First-principles data

vaesite (NiS<sub>2</sub>), (001) surface plane, t<sub>film</sub> = 5.5 Å
functional: MACE-MPA-0 (machine-learned potential)
surface energy: 0.18 J/m²